Simulation summary

With DFT (LDA), we obtain for MnRuP4 (manganese ruthenium phosphide) (P2/m, no. 10) a calculated band gap of 0.0 eV.
Calculations on Al4GeHfO10 (Amm2, no. 38) with PBEsol0+SOC yield a calculated band gap of 6.8 eV.
Calculations on CuPd2Sn intermetallic (P4/mmm, no. 123) with vdW-DF-cx (remark: doubtful: it includes the strain energy of another functional's geometry) yield an energy of mixing from Pd3Sn and Cu3Sn in the Pm-3m structure of -41.43 meV/atom.
Calculations on Y2TeSe (R3m, no. 160) with BEEF-vdW (remark: doubtful) yield a mean Fermi velocity of 2.818 10⁵ m/s.
With OFR2, we obtain for MoZr2C3 (molybdenum zirconium carbide) (P3m1, no. 156) a density of states within about 0.2 eV of the Fermi level of 0.628 states/eV per atom.
With hybrid DFT (HSE06), we obtain for BaScSe2 (barium scandium selenide) (R-3m, no. 166) an elastic constant C13 of 46.37 GPa, an elastic constant C33 of 105.2 GPa, an elastic constant C44 of 50.82 GPa, a Poisson's ratio (Hill average) of 0.250, a longitudinal speed of sound in a polycrystal of 4.494 km/s and a transverse speed of sound in a polycrystal of 2.595 km/s.
With hybrid DFT (HSE06), we obtain for SrAu intermetallic (R-3m, no. 166) an elastic Debye temperature of 116.9 K.
Calculations on K2CaCd2Te4 (potassium calcium cadmium telluride) (C2/m, no. 12) with DFT (r2SCAN) yield a mean electron effective mass of 0.26 m_e.
With vdW-DF-cx, we obtain for NbVN2 (Imm2) a density of states within about 0.2 eV of the Fermi level of 0.154 states/eV per atom and a mean Fermi velocity of 2.661 10⁵ m/s.
With HISS, we obtain for Ga4Al3Sb7 (gallium aluminum antimonide) (R3m, no. 160) a mean electron effective mass of 0.14 m_e.
Experimentally, SrWO4 (I41/a) has a formation enthalpy of -2.8324 eV/atom (tetragonal, 298 K). With DFT (LDA), we obtain for scheelite-type strontium tungstate a formation energy of -3.1 eV/atom.
With DFT (r2SCAN), we obtain for TiNbAs (titanium niobium arsenide) (P4/nmm, no. 129) (constrained to the ScNbAs lattice) a resistivity times mean free path, ρλ (along c) of 19.83 10⁻¹⁶ Ω m².
Calculations on In4P3Sb (Pmm2, no. 25) with rSCAN (remark: doubtful: it includes the strain energy of another functional's geometry) yield a formation energy of -0.3 eV/atom.
With LAK, we obtain for Mg6IrRh2 intermetallic (P-3m1, no. 164) a volume of 17 Å³/atom.
With AM05, we obtain for Sr3CaMg2 intermetallic (P4/mmm, no. 123) a volume of 40 Å³/atom.
With DFT (r2SCAN), we obtain for CaLaRhPt intermetallic (Amm2, no. 38) (remark: without LO-TO splitting) a highest zone-center phonon frequency of 186 cm-1.